Calculated properties

We ran PET-OMAD-S+D3(BJ) (machine-learned potential) on a sheet of NbSe2I2 [C2/m] (2 layers) and found that its cleavage energy is 0.53 J m⁻².
When orthorhombic Ti12In3Sn [#47] is calculated with r2SCAN meta-GGA, the cell length a is 5.231 angstrom, the lattice parameter b is 5.234 angstrom and the lattice constant c is 10.47 angstrom.
When the (100) facet of tetragonal BaLaS2F [#129] (8.3 Å film) is calculated with DFT (PBEsol), the EA is 3.68 eV.
We ran r2SCAN meta-GGA on tetragonal RbNaS [#129] and found that its cell length a is 4.690 angstrom and its lattice constant c is 7.556 angstrom. Experimentally, it has a = 4.711, c = 7.56 Å (anti-PbFCl).
When tetragonal Fe2IrAl3 [#123] is calculated with DFT (PBEsol), the heat of formation is -0.56 eV/atom.
When a Co dopant on a Cu site (next to 8 Al and 4 Pt) in tetragonal Pt3Cu2Al3 [#99] (1 in 8) is calculated with r2SCAN meta-GGA (remark: doubtful), the energy of substitution is -0.30 eV.
We ran DFT (PBEsol) on the (010) facet of monoclinic CdZn2O3 [#9] (5.0 Å film) and found that its ionization potential is 5.45 eV.
When rhombohedral CsCO3 [#167] is calculated with B3LYP (remark: doubtful: a missing or small moment may come from starting with too little spin, or none), the calculated maximum bandgap in the neighbourhood of the Fermi energy is 5.739 eV.
We ran mBEEF on a neutral Cs vacancy (site 1 of 2) in Cs2BaThS4 [P2/m] (32-atom cell) (remark: doubtful) and found that its total spin magnetic moment of the cell is 0.497 μ_B and its largest local spin magnetic moment μ_spin is 0.029 μ_B.
When tetragonal HfAg5 [#123] is calculated with r2SCAN meta-GGA, the near-Fermi-level density of states (DOS, window half-width ≈ 0.4 eV) is 0.481 states/eV per atom.
When a Pt dopant on a Pd site (next to 3 Ge and 9 Pd) in trigonal Pd25Ge9 [#147] (1 in 25) is calculated with DFT (PBEsol), the energy of substitution is 0.21 eV.
When a neutral Hf-on-Ti antisite defect in rhombohedral Hf2Ti2VN5 [#166] (40-atom cell) is calculated with r2SCAN-L, the near-Fermi-level density of states (DOS, window half-width ≈ 0.4 eV) is 0.429 states/eV per atom.
We ran r2SCAN meta-GGA on rhombohedral InGeBr3 [#148] (remark: doubtful: it includes the strain energy of another functional's geometry) and found that its heat of formation is -0.72 eV/atom.
When Rb substituting for Cs in CsLi2H3O3 [P21/m] (1 in 4) is calculated with HSE06 hybrid DFT, the calculated maximum bandgap in the neighbourhood of the Fermi energy is 5.982 eV and the calculated HOMO-LUMO energy gap ΔE_HL is 5.982 eV.
We ran mBEEF on a neutral Fe self-interstitial in monoclinic YFe2O4 [#12] (28-atom cell) and found that its total spin magnetic moment of the cell is 4 μ_B and its largest local spin magnetic moment μ_spin is 3.808 μ_B.
When a H dopant on an O site (next to 1 Ti) in orthorhombic Ba3ZrTi2O9 [#38] (1 in 18) is calculated with r2SCAN meta-GGA (remark: doubtful: the moment doesn't fit the electron count, so bands are partly filled on this k-mesh), the calculated maximum bandgap in the neighbourhood of the Fermi energy is 2.229 eV and the calculated HOMO-LUMO energy gap ΔE_HL is 0.000 eV.